First-principles data

Formula	Symmetry	Case	expt.	Functional	Result
ZnSe (zinc selenide)	#156	+3% biaxial strain in the (0001) plane, other dimensions held	unstrained ZnSe (phase not stated): band gap = 2.7 eV (300 K, direct; zincblende and wurtzite not distinguished)	vdW-DF-cx	calculated electronic band gap 1.03 eV
BrCl₅In₂Tl₂	#1	-	-	GW (G₀W₀@r2SCAN)	calculated electronic band gap 3.32 eV
MgCuCd2Se4	I-42m	-	-	PBEsol	atomic volume 25.4 Å3/atom
γ-CuBr	F-43m	-	formation enthalpy = -106.5 kJ/mol (298 K)	LAK	enthalpy of formation -0.60 eV/atom
Cd₃MgSe₂Te₂	#156	-	-	r2SCAN	me* 0.13 m_0
Pb₇S₈Sn	#225	-	-	PBEsol	calculated electronic band gap 0.00 eV
Al5InAs6	P-31m	-3% uniaxial strain along [1-100]	-	BEEF-vdW	calculated electronic band gap 0.00 eV
33R-silicon carbide	-	+3% biaxial strain in the (0001) plane	-	PBEsol	strain energy Es 32.37 meV atom⁻¹; half-trace of the in-plane stress tensor (compression negative) 15.77 GPa